Simulation summary

| crystal | system | method | shortest O-Hf bond length between adsorbate and surface [Å] | nearest adsorbate O–surface O bond distance [Å] |
|---|---|---|---|---|
| atomic O adsorbed on hydroxylated monoclinic HfO2(-111), with 2.3 terminal OH and 2.3 bridging OH per nm² | coverage 0.76 per nm² | r2SCAN+rVV10 | 2.12 | 1.48 |